* a-SiO<sub>2</sub> with a surface OH coverage of 4.1 per nm², dichlorobis(cyclopentadienyl)hafnium adsorbed on a full inhibitor layer of (dimethylamino)trimethylsilane (bound by SiMe3(NMe2) + H* → SiC3H9* + C2H7N; 2.8 per nm²), 1.45 nm² cell: transition-state theory on rev-vdW-DF2//r2SCAN+rVV10 (remark: not checked against measurements; one patch of a glass that a learned potential made; the slab has a lower form; with estimated vibrations) lg(k<sub>des</sub>/s⁻¹), molecular desorption, T = 150 °C 12.4